We ran LDA on Sc2CoAg [P4/mmm] (at p = 6 GPa) and found that its N(E) within ~0.2 eV of E_F is 0.775 states/eV per atom, its Fermi-surface average of v_F is 3.794 10⁵ m/s, its spin polarization ratio near the Fermi energy is -0.23 % and its largest local magnetic moment (spin contribution) is 0.278 Bohr magnetons.
When LiGaSeS [I212121] is calculated with r²SCAN, the V/N is 21.6 Å³/atom.
When Sc2GaP [R-3m] is calculated with PBEsol, the bulk modulus B is 79 GPa.
We ran r2SCAN+D3(BJ)-ATM on CsGaSe2 [C2] and found that its mean high-frequency relative permittivity is 3.608 and its isotropically averaged refractive index n(λ → ∞) is 1.899.